DFT results

- dihafnium sulfide (space group P-3m1, #164): LAK calculated energy gap 0.00 eV
- Hf2ZrAlC4 (space group Pmmm): optPBE-vdW density of states within about 0.2 eV of the Fermi energy 0.411 states/eV per atom
- MgZrSb (space group P4/nmm, #129): HSE06 (remark: without LO-TO splitting) highest phonon wavenumber at q = 0 (without LO–TO splitting) 259 cm^-1
- MgAl2B6 (space group P6/mmm, #191): r2SCAN ΔEf -0.13 eV atom⁻¹
- TiNi6In (space group P4/mmm, #123): BEEF-vdW ΔEf -0.28 eV atom⁻¹
- YPd2AgGa2 (space group P-3m1, #164): optB88-vdW density of states within about 0.2 eV of the Fermi energy 0.436 states/eV per atom
- delafossite CuGaO2 (space group R-3m), at 10 GPa: r2SCAN+D3(BJ)-ATM lowest optical-branch frequency at the BZ center (negative for an imaginary mode) 129.5 cm^-1, direction-averaged optical dielectric constant 5.598, mean long-wavelength refractive index 2.366, linear birefringence (e-ray index minus o-ray index) -0.348
- ZrTiPtSe6 (space group P3m1): r2SCAN density of states within about 0.2 eV of the Fermi energy 0.151 states/eV per atom
- wurtsalt ZnZrN2, at p = 10 GPa: PBEsol lowest optical-branch frequency at the BZ center (negative for an imaginary mode) 109.9 cm^-1
- barium indate (space group Ima2, #46), uniaxial ε_[100] = +2.4%, ε⊥ = 0: r2SCAN+D4 direction-averaged optical dielectric constant 4.181, mean long-wavelength refractive index 2.045
- CsCl-type CoSi (space group Pm-3m), +1% uniaxial strain along [001], other dimensions held: LDA density of states within about 0.2 eV of the Fermi energy 0.881 states/eV per atom, ⟨vF⟩ 2.608 10⁵ m/s, spin polarization ratio near the Fermi energy -52.82 %, largest local magnetic moment (spin contribution) 0.478 Bohr magnetons, strain energy 0.467 meV atom⁻¹, uniaxial stress (+ tensile, − compressive) 1.999 GPa
- BaSr3Si8 (space group R32, #155): r2SCAN bulk modulus K 61 GPa